Within RPBE on r2SCAN geometries, vacancy-mediated gallium diffusion in cubic AlRu (Pm-3m) (occupying the Al lattice site, associated with a missing Al atom) (remark: not checked against measurements; a structure wasn't relaxed in its final electronic state; the vacancy wasn't relaxed in its final electronic state; in the lowest pair an atom of Ru has filled the Al vacancy and left its own site empty) is found to have a solute–vacancy binding energy (positive = attractive) of 0.14 eV.
Within optB86b-vdW on r2SCAN geometries, vacancy-mediated tin diffusion in trigonal Ta2C (P-3m1) (occupying the Ta lattice site, associated with a missing Ta atom) (remark: not checked against measurements) is found to have a solute–vacancy binding energy (positive = attractive) of 1.36 eV.
Vacancy-mediated vanadium diffusion in tetragonal Nb4N3 (I4/mmm) (occupying the Nb lattice site, associated with a missing Nb atom) was studied in r²SCAN (remark: not checked against measurements), where its solute–vacancy binding energy (positive = attractive) equals 0.05 eV.
Within r²SCAN, Ga migration by the vacancy mechanism in Mo3Si (Pm-3n) (on Mo's site, paired with a vacancy of Mo) (remark: not checked against measurements) is found to have a solute–vacancy binding energy (positive = attractive) of 0.61 eV.
Nb migration by the vacancy mechanism in RuTi (Pm-3m) (on Ru's site, paired with a vacancy of Ru) was studied in r²SCAN (remark: not checked against measurements; a structure wasn't relaxed in its final electronic state), where its solute–vacancy binding energy (positive = attractive) equals -0.10 eV.
Vacancy-mediated tin diffusion in hexagonal AlTi2N (P63/mmc) (occupying the Al lattice site, associated with a missing Al atom) was studied in PBEsol on r2SCAN geometries (remark: not checked against measurements), where its solute–vacancy binding energy (positive = attractive) equals 0.25 eV.
Vacancy-mediated manganese diffusion in tetragonal IrO2 (P42/mnm) (occupying the Ir lattice site, associated with a missing Ir atom) was studied in RPBE on r2SCAN geometries (remark: not checked against measurements), where its solute–vacancy binding energy (positive = attractive) equals 0.08 eV.
Vacancy-mediated manganese diffusion in orthorhombic TiSi2 (Cmcm) (on the Ti site, paired with a V_Ti, axes a < c < b) was studied in RPBE on r2SCAN geometries (remark: not checked against measurements), where its solute–vacancy binding energy (positive = attractive) equals 0.04 eV.
Vacancy-mediated indium diffusion in cubic NbC (Fm-3m) (occupying the C lattice site, associated with a missing C atom) was studied in r²SCAN (remark: not checked against measurements), where its solute–vacancy binding energy (positive = attractive) equals -0.06 eV.
Sb migration by the vacancy mechanism in IrAl (Pm-3m) (on Al's site, paired with a vacancy of Al) was studied in PBEsol on r2SCAN geometries (remark: not checked against measurements; may not be converged with the cell's size), where its solute–vacancy binding energy (positive = attractive) equals 0.69 eV.
Within r²SCAN, vacancy-mediated potassium diffusion in cubic Ni3Si (Pm-3m) (occupying the Ni lattice site, associated with a missing Ni atom) (remark: not checked against measurements; the host rearranges differently round the pair and the lone vacancy; in the lowest pair an atom of Si has filled the Ni vacancy and left its own site empty) is found to have a solute–vacancy binding energy (positive = attractive) of 2.01 eV.
Within r²SCAN, vacancy-mediated iron diffusion in cubic TiC (Fm-3m) (occupying the Ti lattice site, associated with a missing Ti atom) (remark: not checked against measurements) is found to have a solute–vacancy binding energy (positive = attractive) of 0.74 eV.
Vacancy-mediated antimony diffusion in cubic AlSc (Pm-3m) (occupying the Sc lattice site, associated with a missing Sc atom) was studied in r²SCAN (remark: not checked against measurements; may not be converged with the cell's size; the host rearranges differently round the pair and the lone vacancy; in the lowest pair an atom of Al has filled the Sc vacancy and left its own site empty), where its solute–vacancy binding energy (positive = attractive) equals 0.96 eV.
Within PBEsol on r2SCAN geometries, vacancy-mediated yttrium diffusion in hexagonal NbB2 (P6/mmm) (occupying the Nb lattice site, associated with a missing Nb atom) (remark: not checked against measurements) is found to have a solute–vacancy binding energy (positive = attractive) of 0.03 eV.
Within RPBE on r2SCAN geometries, vacancy-mediated germanium diffusion in hexagonal Pd2Si (P-62m) (occupying the Pd lattice site, associated with a missing Pd atom) (remark: not checked against measurements; the host rearranges differently round the pair and the lone vacancy) is found to have a solute–vacancy binding energy (positive = attractive) of 0.48 eV.
Vacancy-mediated zinc diffusion in hexagonal HfB2 (P6/mmm) (occupying the Hf lattice site, associated with a missing Hf atom) was studied in PBEsol on r2SCAN geometries (remark: not checked against measurements; may not be converged with the cell's size), where its solute–vacancy binding energy (positive = attractive) equals -0.23 eV.
Within optB86b-vdW on r2SCAN geometries, Ca migration by the vacancy mechanism in V2AlC (P63/mmc) (on Al's site, paired with a vacancy of Al) (remark: not checked against measurements) is found to have a solute–vacancy binding energy (positive = attractive) of 0.08 eV.
Within optB86b-vdW on r2SCAN geometries, vacancy-mediated gallium diffusion in orthorhombic RhSi (Pnma) (Si-site species + V_Si pair, cell setting with b < a < c) (remark: not checked against measurements) is found to have a solute–vacancy binding energy (positive = attractive) of 0.09 eV.
Within PBEsol on r2SCAN geometries, vacancy-mediated platinum diffusion in hexagonal AlTa2C (P63/mmc) (occupying the Al lattice site, associated with a missing Al atom) (remark: not checked against measurements) is found to have a solute–vacancy binding energy (positive = attractive) of -0.12 eV.
Within PBEsol on r2SCAN geometries, Ge migration by the vacancy mechanism in RhAl (Pm-3m) (on Rh's site, paired with a vacancy of Rh) (remark: not checked against measurements) is found to have a solute–vacancy binding energy (positive = attractive) of 0.12 eV.
Within PBEsol on r2SCAN geometries, vacancy-mediated palladium diffusion in hexagonal ZrB2 (P6/mmm) (occupying the Zr lattice site, associated with a missing Zr atom) (remark: not checked against measurements; may not be converged with the cell's size) is found to have a solute–vacancy binding energy (positive = attractive) of 0.22 eV.
Vacancy-mediated palladium diffusion in tetragonal Ti2CN (I41/amd) (ordered compound, not a random alloy, X_Ti–V_Ti pair (X = migrating atom)) was studied in optB86b-vdW on r2SCAN geometries (remark: not checked against measurements), where its solute–vacancy binding energy (positive = attractive) equals 0.26 eV.
Within r²SCAN, vacancy-mediated hafnium diffusion in trigonal Ta2N (P-31m) (occupying the Ta lattice site, associated with a missing Ta atom) (remark: not checked against measurements) is found to have a solute–vacancy binding energy (positive = attractive) of 0.03 eV.
Vacancy-mediated germanium diffusion in tetragonal Al3Nb (I4/mmm) (occupying the Al lattice site, associated with a missing Al atom) was studied in RPBE on r2SCAN geometries (remark: not checked against measurements), where its solute–vacancy binding energy (positive = attractive) equals 0.36 eV.
Vacancy-mediated iridium diffusion in hexagonal TaSi2 (P6222) (occupying the Ta lattice site, associated with a missing Ta atom) was studied in optB86b-vdW on r2SCAN geometries (remark: not checked against measurements), where its solute–vacancy binding energy (positive = attractive) equals 0.37 eV.
Vacancy-mediated cadmium diffusion in orthorhombic TiSi (Pnma) (on the Si site, paired with a V_Si, axes b < c < a) was studied in r²SCAN (remark: not checked against measurements), where its solute–vacancy binding energy (positive = attractive) equals 0.13 eV.
Vacancy-mediated tungsten diffusion in tetragonal Al3Ru2 (I4/mmm) (occupying the Al lattice site, associated with a missing Al atom) was studied in r²SCAN (remark: not checked against measurements), where its solute–vacancy binding energy (positive = attractive) equals 0.23 eV.
Within PBEsol on r2SCAN geometries, vacancy-mediated osmium diffusion in hexagonal MoP (P-6m2) (occupying the Mo lattice site, associated with a missing Mo atom) (remark: not checked against measurements; a structure wasn't relaxed in its final electronic state) is found to have a solute–vacancy binding energy (positive = attractive) of 0.22 eV.
Vacancy-mediated gold diffusion in hexagonal WC (P-6m2) (occupying the C lattice site, associated with a missing C atom) was studied in optB86b-vdW on r2SCAN geometries (remark: not checked against measurements; the host rearranges differently round the pair and the lone vacancy), where its solute–vacancy binding energy (positive = attractive) equals 0.87 eV.
Within PBEsol on r2SCAN geometries, vacancy-mediated titanium diffusion in orthorhombic Mo2C (Pbcn) (on the Mo site, paired with a V_Mo, axes a < c < b) (remark: not checked against measurements) is found to have a solute–vacancy binding energy (positive = attractive) of 0.01 eV.
Within RPBE on r2SCAN geometries, vacancy-mediated beryllium diffusion in tetragonal TaTiN2 (I41/amd) (ordered compound, not a random alloy, X_N–V_N pair (X = migrating atom)) (remark: not checked against measurements) is found to have a solute–vacancy binding energy (positive = attractive) of 0.39 eV.
Vacancy-mediated magnesium diffusion in hexagonal MoC (P-6m2) (occupying the Mo lattice site, associated with a missing Mo atom) was studied in optB86b-vdW on r2SCAN geometries (remark: not checked against measurements), where its solute–vacancy binding energy (positive = attractive) equals 0.52 eV.